Simulation summary

| formula | case | method | remark | result |
|---|---|---|---|---|
| hydroxylated monoclinic HfO2(-111), with 2.3 terminal OH and 2.3 bridging OH per nm² | surface Hf atom (bonded to 6 O, and to Cl of the adsorbate; 1.9 Å below the adsorbate-free surface's top heavy atom; one of 2 alike) beside the adsorbed product of the step O-H* + Si2Cl6 → O-Si(SiCl3)Cl2* + HCl (SiCl3 = trichlorosilyl), coverage 0.76 per nm² | r2SCAN ΔSCF on r2SCAN+rVV10 geometries | its lab check passed, but had no case like this; the product may have lower forms; less sure, as electrons probably drifted into a level that the hole pulls down; less sure for a transition metal in a compound | Hf 4f7/2 core-level shift with respect to the substrate line 0.18 eV; Hf 4f7/2 final-state shift vs. the substrate line 0.01 eV |
| α-cristobalite SiO2(101) with 4.9 single silanols per nm² | Hf atom (in HHfI2S; bonded to S and 2 I, and to 2 O of the surface) of the adsorbed product of the step O-HfI3* + H2S → O-HfI2(SH)* + HI (earlier: HfI4 binds at O-H and loses I as HI), coverage 0.61 per nm² | r2SCAN ΔSCF on r2SCAN+rVV10 geometries | not checked against measurements; the product may have lower forms; less sure for a transition metal in a compound | Hf 4f7/2 chemical shift referenced to the hafnium atom bonded to 4 I in the free HfI4 molecule -0.56 eV; ΔBE_initial(Hf 4f7/2) vs. Hf bonded to 4 I in HfI4(g) -0.37 eV; Hf 4f7/2 BE shift due to final-state effects, referenced to Hf with 4 bonded I neighbors in HfI4 vapor -0.19 eV |